DFT results

tetragonal In8As7Sb (No. 115)
functional: PBEsol
C44: 33.21 GPa
Poisson's ratio ν_H in the Hill approximation: 0.299
estimated Vickers hardness (empirical correlation): 3.759 GPa
polycrystalline P-wave velocity: 3.937 km s⁻¹
transverse wave speed c_T in a polycrystalline solid: 2.107 km s⁻¹
Debye temperature Θ_D from the average sound velocity: 228.2 K

WCo4 (I4/m)
functional: PBEsol
transverse wave speed c_T in a polycrystalline solid: 3.162 km s⁻¹
Debye temperature Θ_D from the average sound velocity: 470.5 K

tetragonal Zn2TiO4 (zinc orthotitanate) (No. 95), +1.5% biaxial strain in the (001) plane
functional: PBEsol
average electron effective mass: 1.45 m₀

monoclinic Zr3PbSrO8 (No. 8)
functional: r2SCAN+rVV10
calculated E_gap: 3.8 eV

HfTi2Ni4Sb4 (Ama2)
functional: r²SCAN
volume per atom: 19 Å³ per atom

monoclinic Mg8Si3GeO16 (No. 6)
functional: HSE06
calculated lowest direct bandgap: 6.275 eV
median photon energy hν for optical transitions: 14.35 eV

K2CaPbCl6 (Fm-3m)
functional: HSE06
calculated lowest direct bandgap: 5.294 eV
direction-averaged hole mass m_h (harmonic mean): 1.077 m₀
median photon energy hν for optical transitions: 9.451 eV

tetragonal MoRb2OCl5 (No. 107)
functional: PBEsol
volume per atom: 27 Å³ per atom

rhombohedral La2Te2S (No. 166), +1.5% biaxial strain in the (0001) plane
functional: TASK
direction-averaged hole mass m_h (harmonic mean): 1.495 m₀

Ga4TeSeS2, two-dimensional crystal, -0.75% uniaxial strain along a shortest lattice vector
functional: LDA
calculated lowest direct bandgap: 1.504 eV

rhombohedral PtSnTiS6 (No. 146), +2% biaxial strain in the (0001) plane, other dimensions held
functional: HSE06+D3
calculated E_gap: 1.4 eV

NiAgAl5 (R3m)
functional: PET-OMat-S (machine-learned potential)
remark: without LO-TO splitting
top zone-centre optical mode: 338 cm-1

tetragonal NiMo2W (No. 123)
functional: EAM (force field)
C44: 71.00 GPa
Poisson's ratio ν_H in the Hill approximation: 0.384
polycrystalline P-wave velocity: 3.741 km s⁻¹
transverse wave speed c_T in a polycrystalline solid: 1.621 km s⁻¹
Debye temperature Θ_D from the average sound velocity: 218.3 K

trigonal La2CI2 (No. 164)
functional: r2SCAN+rVV10
direction-averaged hole mass m_h (harmonic mean): 1.651 m₀

tetragonal CoAg2SiTe4 (No. 82)
functional: HSE06
remark: not the ground state
calculated E_gap: 1.4 eV

orthorhombic PtRh2Mo (No. 25), +1.5% uniaxial strain along [010]
functional: vdW-DF-C09
volume per atom: 14 Å³ per atom